Computed values

amorphous In-Ga-Zn oxide (In:Ga:Zn = 1:4:1), O atom (bonded to 1 In and 2 Ga; 3.35 Å from the defect) at interstitial H (charge -1; as a hydroxyl; nearest metals Ga at 2.6 Å, In at 2.7 Å, In at 2.8 Å, In at 2.9 Å and Zn at 2.9 Å) by LAK on r2SCAN geometries (remark: such values missed their lab check; a learned potential made the glass; metals trap two of the electrons, and in HSE06 such forms are almost never as stable as charge +1; includes a lasting rearrangement of the glass) -> oxygen-17 quadrupolar coupling C_Q 4.39 MHz
gaseous WO⁺, quartet, cation of: tungsten monoxide by ωB97X-D3(BJ) -> net Hirshfeld charge on the W atom 1.13 e, net Hirshfeld charge on the O atom -0.13 e, Hirshfeld spin population ρ_spin(W) 3.09, Hirshfeld spin population ρ_spin(O) -0.09
aqueous Si–N bond cleavage by F⁻ at a SiH-NH corner site of the Si4(NH)6 cage model of silicon nitride (other corners H-terminated), plus 3 explicit H2O, etchant conc. 1 M, proceeding associatively by PBE0-D3(BJ)/SMD//B3LYP-D4 (remark: this method missed its lab check; in ωB97M-V/SMD it lies below a neighboring minimum, so is no barrier from that side) -> ΔG(TS3, Si–N cleavage) vs. separated reactants at 25 °C 30.6 kJ/mol
O vacancy with added N near the amorphous SiO2/amorphous InGaZnO4 interface (model 2), 5.7 Å into the a-SiO2 from interface 1 by HSE (remark: one site in one model; this method missed its lab check) -> E(+1/0) − E_V, with E_V of amorphous InGaZnO4 0.25 eV, E(0/-1) − E_V, with E_V of amorphous InGaZnO4 2.48 eV
the gas-phase reaction Li(OMe) → LiH + HCHO by ωB97M-V//PBE0-D3(BJ) (remark: not checked against measurements) -> ΔrH(298 K) 224.8 kJ/mol, ΔG (298 K, 1 bar) 184 kJ/mol, ΔG (500 K, 1 bar) 156 kJ/mol, ΔG (700 K, 1 bar) 127 kJ/mol
reaction SiF* + H* → HF* + Si* on Ru/Si-terminated CsCl-type RuSi(110) by harmonic transition-state theory on rev-vdW-DF2 (remark: this method missed its lab check on barriers) -> log₁₀(k_1/s⁻¹), forward step, per site with θ = 1 for each adsorbed reactant, T = 200 °C -8.3, log₁₀(k_1/s⁻¹), forward step, per site with θ = 1 for each adsorbed reactant, T = 300 °C -4.6, log₁₀(k_1/s⁻¹), forward step, per site with θ = 1 for each adsorbed reactant, T = 400 °C -2.1, base-10 logarithm of the per-site reverse rate constant in s⁻¹ at 300 °C and unit coverages 9.7
gas-phase dissociative ionization e⁻ + Ru(PhEt)(dmbd) → Ru(PhEt)⁺ + dmbd + 2 e⁻, PhEt: ethylbenzene, dmbd: 2,3-dimethylbutadiene by B2GP-PLYP-D3(BJ)//ωB97X-D3(BJ) (remark: not checked against measurements) -> thermodynamic threshold energy at 0 K 10.31 eV
amorphous In-Ga oxide (In:Ga = 1:1), Ga atom (neighbours O at 1.85, 1.90, 1.95 and 2.02 Å; H at 1.68 Å; nearest metal In at 3.11 Å; 1.68 Å from the defect) at an O vacancy holding one H (charge +1; as H on metal; the missing O was bonded to 1 In and 3 Ga; nearest metals Ga at 1.8 Å, In at 2.0 Å, Ga at 2.5 Å, Ga at 2.7 Å and Ga at 3.0 Å) by LAK on r2SCAN geometries (remark: such values missed their lab check; a learned potential made the glass) -> C_Q (e²qQ/h) of ⁷¹Ga -20.4 MHz, asymmetry parameter η of the electric field gradient tensor 0.80
ordinary Zn–O bond in the vicinity of the interface of amorphous HfO2 on amorphous InGaZnO4, 0.4 Å into the amorphous HfO2 from interface 1, total charge 0, reaction: among the atoms of Zn-O + HF, a step that breaks Ga-O, Ga-O, Zn-O, Zn-O, O-H, Hf-O and Hf-O and forms Zn-O, O-H and Hf-O by RPBE (remark: one path at one site in one model; not checked against measurements) -> energy difference between final and initial states, E_f − E_i 0.02 eV
Wulff shape of rock salt (Fm-3m) AlN, bare, built from the faces (100), (110) by r2SCAN+rVV10 (remark: not checked against measurements) -> area share of the (100) faces 100 %, area share of the (110) faces 0.0 %
amorphous InGaZnO4 of low density (5.53 g/cm³), Ga atom (bonded to 4 O; to 5 O without the defect; 2.31 Å from the defect) at an O vacancy (charge 0; the missing O was bonded to 2 Ga and 3 Zn; nearest metals Zn at 1.7 Å, Ga at 1.7 Å, Ga at 2.3 Å, Zn at 2.4 Å and Zn at 2.5 Å) by LAK on r2SCAN geometries (remark: such values missed their lab check; a learned potential made the glass) -> C_Q (e²qQ/h) of ⁷¹Ga -19.5 MHz
amorphous InGaO_x (In/Ga = 3/1), In atom (bonded to 6 O at 2.03 to 2.59 Å), defect-free, melt-quenched sample 3 by HSE06 on r2SCAN geometries (remark: such values missed their lab check, which had only other elements; a learned potential made the glass) -> ¹¹⁵In NQCC (C_Q) -364 MHz
CH3CCH* → CH3CC* + H* on Al-precovered Al/Ni-terminated NiAl(110) (12.8 Al/nm²), 0.94 nm² of surface per periodic cell by RPBE//rev-vdW-DF2 -> transition-state energy relative to the adsorbed reactant 1.94 eV, reverse E_a relative to isolated adsorbed products 0.97 eV, transition-state energy relative to the gas-phase reactant 0.84 eV, change in apparent activation energy relative to the clean surface, both measured from the gas phase 0.62 eV
V_O defect in amorphous In-Ga-Zn oxide, In/Ga/Zn = 4/2/3 by HSE (remark: a learned potential made the glass; not checked against measurements; the RPA puts such levels lower in energy; leaves out sites that trap nothing; some of its traps are shallow in r2SCAN, and may ionise in a larger cell) -> standard deviation over sites of the Fermi level at which charge states +2 and 0 have equal formation energy 0.38 eV, σ[ε(+2/0)] over sites, any downhill hops included for each charge state 0.30 eV, std. dev. over sites of the (+2/0) charge-state transition level, both charges at a fixed site 0.26 eV
the gas-phase insertion IrCl(CO)3 + SiH2 → Ir(SiH2Cl)(CO)3 by ωB97M-V//ωB97X-D3(BJ) (remark: this method missed its lab check on transition metals' reaction enthalpies) -> reaction enthalpy ΔH_r (298 K) -282.6 kJ/mol, reaction free energy ΔG at 100 °C and 1 bar -227.8 kJ/mol, reaction free energy ΔG at 200 °C and 1 bar -212.5 kJ/mol, reaction free energy ΔG at 300 °C and 1 bar -197.2 kJ/mol, reaction free energy ΔG at 400 °C and 1 bar -181.9 kJ/mol
third transition state in the aqueous cleavage of the Ge-Ge bond of Ge(GeH3)(SiH3)(OH)-GeH3 (a cluster model of SiGe) by HF2⁻, 3 further explicit waters, etchant at 1 mol/L, direct path with no adduct; at this point: 2 H transfers by B3LYP-D4/C-PCM -> r(Ge–Ge_leaving) 4.384 Å, imaginary frequency magnitude 244 cm-1
W (Pm-3n, #223), H bound to a monovacancy, lowest-energy W site by PBEsol on rescaled r2SCAN geometries (remark: not checked against measurements) -> log10 of the vacancy concentration per host atom required to trap 50% of the H at 100 °C -13.6, log10 of the vacancy concentration per host atom required to trap 50% of the H at 400 °C -7.5, log10 of the vacancy concentration per host atom required to trap 50% of the H at 800 °C -4.8
helium–tin neutral-atom pair in isolation, lowest-energy state found, ratio of the interatomic potential to the unscreened nuclear repulsion by scalar-relativistic r2SCAN (remark: not checked against measurements) -> screening function φ(1.4 Å) 0.00400, screening function φ(1.5 Å) 0.00287, screening function φ(1.6 Å) 0.00206, screening function φ(1.8 Å) 0.00107, screening function φ(2 Å) 0.000558, screening function φ(2.2 Å) 0.000285
hcp Ru, diffusion of Ru-site Ti via Ru vacancies, path: the lowest for long-range travel by r²SCAN (remark: a rival form or path lies close; the same calculation in PBEsol missed its lab check) -> lowest eigenvalue of the saddle-point elastic dipole tensor relative to the orientation-averaged ground state (positive for lattice expansion) -0.7 eV, intermediate principal component of the activation elastic dipole, saddle point minus orientation-averaged ground state (positive if it expands the crystal) 0.9 eV, maximum eigenvalue of the elastic dipole difference P_saddle − ⟨P_gs⟩, with ⟨ ⟩ the average over orientations (positive = expansive) 11.6 eV
atomic oxygen adsorbed on the clean (100) facet of Ni, surface coverage 1.04 /nm² by r2SCAN+rVV10 -> adsorption-induced deformation energy of the surface 0.09 eV, interaction energy between the deformed adsorbate and the deformed surface -6.01 eV, adsorption energy contribution from nonlocal vdW correlation -0.11 eV, change in zero-point vibrational energy on adsorption 0.06 eV, highest-frequency harmonic mode of the adsorbate 435 cm-1
wurtzite AlN with Li on 16.7% of the cation sites and Ta on 16.7% of the cation sites, stress-free, one quasi-random Al32Li8Ta8N48 cell by DFT-LDA (remark: not checked against measurements) -> lattice constant a 3.225 Å, c-axis lattice constant 4.684 Å
the third transition state in the aqueous cleavage of the Si-O bond of SiF3-OSi(NH2)3 (a cluster model of silicon oxynitride) by water (helped by H3PO4), 3 further explicit waters, etchant at 1 mol/L, associative path; at this point: H transfer by ωB97M-V/SMD//B3LYP-D4 -> Si–O(leaving group) Wiberg bond index 0.51, IAO charge on the central Si atom 1.95 e, IAO charge q(O) of the leaving atom -1.00 e
amorphous In-Zn oxide (In:Zn = 1:5), Zn atom (bonded to 4 O; to 5 O without the defect; 2.12 Å from the defect) at an O vacancy (charge 0; the missing O was bonded to 1 In and 3 Zn; nearest metals Zn at 1.7 Å, Zn at 1.8 Å, Zn at 2.1 Å, In at 2.2 Å and Zn at 2.9 Å) by r²SCAN (remark: not checked against measurements; a learned potential made the glass; it may ionize in a larger cell; with the core hole its sign may differ) -> Zn 1s BE shift (initial state only) vs. mean Zn BE of the defect-free film 1.00 eV, Zn 1s binding energy shift in the initial-state approximation, relative to the same atom without the defect 0.41 eV
MgO (100) surface, no adsorbates, reaction MgCl2(PMe3)* + PMe3(g) → MgCl2(PMe3)2* at a top Mg atom (originally bonded to 5 O), simulation cell with a 1.41 nm² cross-section parallel to the surface by HSE06-D3(BJ)//r2SCAN+rVV10 (remark: not checked against measurements; a state may be metastable) -> reaction energy of the ligand uptake step -0.67 eV
hydroxylated m-ZrO2(-111) with 4.5 bridging OH/nm², reaction [C4H10O3P]H* + HfCl4 → [C4H10O3P]HfCl3* + HCl at a full inhibitor layer of butylphosphonic acid (bound by BuPO3H2 + OH* → PC4H10O3* + H2O; 4.5 per nm²), less one molecule per cell,, cell footprint 1.33 nm² by rev-vdW-DF2//r2SCAN+rVV10 (remark: not checked against measurements; a chelated product may be lower; the reference layer relaxed to a lower form) -> ΔE_r for non-interacting reactants going to non-interacting products -0.71 eV
the reaction SiH3N(CH3)2* → N(CH3)2* + SiH3* on Si-terminated IrSi(011) (axes b < a < c) by harmonic transition-state theory on optB88-vdW//rev-vdW-DF2 (remark: the same calculation in rev-vdW-DF2 missed its lab check on barriers; a pose with a barely broken bond is lower; it probably has a faster way to split; only an estimate, as no saddle converged) -> log10 of the forward rate coefficient in s⁻¹ at 200 °C 9.7, log10 of the forward rate coefficient in s⁻¹ at 300 °C 10.2, log10 of the forward rate coefficient in s⁻¹ at 400 °C 10.6
Si2N2O (Cmc21), vacancy of O next to interstitial H, in its lowest form at each charge by r²SCAN (remark: not checked against measurements) -> relaxation volume (charge state -2, electron reservoir at the VBM) 2.9 Å³, relaxation volume for q = -2, E_F at the CBM -18.4 Å³
interstitial C at the asymmetric 48.9° grain boundary (1 -4 0)/(-10 -2 7) (Σ51) in bcc Mo, site ranked 3 of 123 from the most stable by a learned potential, 0.81 solute atoms per nm² by r²SCAN (remark: not checked against measurements) -> E_seg relative to the most stable site in bulk Mo (negative if bound) -2.33 eV
alpha-Si3N4, Ta in an interstitial position by r²SCAN -> distance between Ta and its nearest neighbor N in the -3 charge state 2.09 Å
CaAu2Ge2 (I4/mmm, #139), r2SCAN-optimized geometry by LAK + Boltzmann transport with a constant mean free path (remark: the same calculation in r2SCAN missed its lab check) -> weak-field ordinary Hall coefficient at 295 K with the magnetic field along the a axis 1.48 ×10⁻¹⁰ m³/C, low-field ordinary R_H (295 K, H ∥ c) -0.709 ×10⁻¹⁰ m³/C, orientation-averaged normal Hall coefficient at 295 K (low field, negative for n-type conduction) 0.752 ×10⁻¹⁰ m³/C
fluorinated monoclinic HfO2(-111), with 18.3 F per nm², C atom (bonded to 3 H and N; one of 8 alike) of intact adsorbed Hf(NMe2)4, coverage 0.76 per nm² by r2SCAN ΔSCF on r2SCAN+rVV10 geometries (remark: its lab check passed, but had no case like this; the surface is metastable, as it has a lower form; a bond of the surface opens) -> binding energy E_b of the carbon 1s level with respect to the vacuum level of the surface without adsorbates (calibrated to one measured line) 292.31 eV
reaction Ni(CH2CHCH2)(Cp)* → Ni(CH2CCH2)(Cp)* + H* on Ni-terminated δ-Ni2Si(100) (axes b < a < c) by r2SCAN+rVV10//rev-vdW-DF2 (remark: the same calculation in rev-vdW-DF2 missed its lab check; the barrier may be too low, as DFT didn't follow the whole path; DFT didn't follow the whole path) -> transition-state energy relative to the adsorbed reactant 1.52 eV, transition-state energy relative to the gas-phase reactant -2.04 eV